Simulation summary

Task: estimate the HSE06 result for a (10-10)-oriented surface of MoN2 (molybdenum dinitride) (P63/mmc) (top layer Mo, then 4 N, from the bulk band edges).
Answer: IP 4.5 eV

Task: estimate the DD-RSH-CAM result for a N monovacancy (V_N) in C17H16N2 (P-1) (Wyckoff 2i, at 0.17 0.87 0.19 in direct coordinates).
Answer: (0/+) charge transition level above the VBM 1.10 eV, (0/+) charge transition level below the CBM 4.24 eV, (-/0) charge transition level above the VBM 4.28 eV and (-/0) charge transition level below the CBM 1.05 eV

Q: What does r2SCAN+rVV10 give for HfBi2 (Fmmm)?
A: The repeat distance per layer in the bulk is 7.96 Å and the minimum interatomic separation between neighbouring layers is 4.11 Å.

Q: What does r2SCAN+rVV10 give for BaSr2Au (Cmcm)?
A: The repeat distance per layer in the bulk is 7.33 Å and the minimum interatomic separation between neighbouring layers is 4.47 Å.

Q: What does r2SCAN give for the LaMnN2(001) surface (Pmmn) (top layer N, then La)?
A: The Mn magnetic moment (topmost sites, within atomic spheres) is 2.91 μ_B.

Task: estimate the r2SCAN with HSE06 band edges result for Sr vacancy in SrZnAsF (P4/nmm) (in the growth that favours it most).
Answer: formation energy at the VBM for charge state 0 2.45 eV, formation energy at the VBM for charge state -1 2.49 eV and formation energy at the VBM for charge state -2 2.65 eV

Q: What does r2SCAN+rVV10 give for the (0001) surface of Y8SiTe4Se3 (R-3m) (ending in half a plane of Te over 4 Y)?
A: The average surface formation energy is 1.13 J m-2 and the mean surface stress (f_xx + f_yy)/2 (tension positive) is 1.1 N/m.

Q: What does r2SCAN with HSE06 band edges give for H at an interstitial site (H_i) in Ba2AgSi3 (Fddd) (at the chemical potential limit most favorable to the defect)?
A: The formation energy at the VBM for charge state +1 is 0.53 eV, the formation energy at the VBM for charge state 0 is 0.69 eV and the formation energy at the VBM for charge state -1 is 1.14 eV.